Simulation summary

cobalt chloride, 2D form, two layers, turned 180°, Cl over a deeper Cl
functional: LDA+U
largest on-site spin moment: 2.641 μ_B

TiTaSi4 [F222]
functional: r2SCAN meta-GGA
enthalpy of formation: -0.50 eV/atom

NiPdGe2 [Pmn21], 2 + 2 superlattice
functional: DFT (PBE)
density ρ: 8.469 g/cc
⟨d_NN⟩: 2.430 Å
lattice parameter a: 3.572 Å
lattice parameter b: 11.18 Å
lattice constant c: 6.095 Å
average distance from Ni to its 10 nearest neighbors: 2.628 Å

MoVTeSSe2 [P3m1], 1 + 1 superlattice
functional: rev-vdW-DF2
density ρ: 6.199 g/cc
⟨d_NN⟩: 2.505 Å
lattice parameter a: 3.327 Å
lattice constant c: 12.98 Å
average distance from S to its 3 nearest neighbors: 2.438 Å
average distance from Te to its 3 nearest neighbors: 2.688 Å

CoCuP4 [P-1]
functional: MACE-MPA-0 (machine-learned potential)
Voigt–Reuss–Hill shear modulus: 49.61 GPa
Hill-averaged Young's modulus: 130.8 GPa
frequency of the highest optical mode at Γ in the computed cell: 404.1 1/cm

GeBi2Te4, 2D form
functional: DFT (PBE)
IP: 4.97 eV

cubic aluminum arsenide
functional: DFT-LDA
computed bandgap: 1.52 eV
observed: band gap 2.16 eV (298 K)

ordered W0.5Mo0.5STe [P3m1]
functional: GW (G₀W₀@PBE)
computed bandgap: 0.78 eV